Formula; Symmetry; Case; Method; ΔE_f [eV atom⁻¹]
hexagonal HfMn6Ge6; P6/mmm, No. 191; -; DFT-r2SCAN; -0.3
tetragonal BaMn3Se4; I-42m, No. 121; -; DFT-r2SCAN; -1.2
Ti4Cu8Al3Sn; Pm-3m; -; DFT-r2SCAN; -0.3
triclinic CuRuO3; P-1, No. 2; -; DFT-r2SCAN; -0.9
monoclinic Sc2Te3; C2/m, No. 12; -; r2SCAN+rVV10; -1.4
monoclinic CaNiScO4; P2_1/c, No. 14; -; DFT-HSE06; -2.6
rhombohedral BaIn2Bi2; R-3m, No. 166; -; r2SCAN+rVV10; -0.5
RuWO4; P21212; -; r2SCAN+U; -1.8
hexagonal BaYO(BO3); P-62m, No. 189; -; DFT-r2SCAN; -3.3
trigonal Ga2GeSi2Te3; P-3m1, No. 164; -; optB86b-vdW; -0.2
orthorhombic NdTiTe3; Pnma, No. 62; spin polarisation off; r2SCAN+rVV10; -1.2
orthorhombic Fe6CoRh5; Immm, No. 71; -; DFT-r2SCAN; -0.2
triclinic NiMo3Te4; P1, No. 1; -; r2SCAN+rVV10; -0.2
Zn2OS; P21; -; r2SCAN+rVV10; -1.3
monoclinic La2PtO5; C2/c, No. 15; -; DFT-r2SCAN; -2.6
Cs4Ag2VPS8; F222; -; DFT-HSE06; -1.0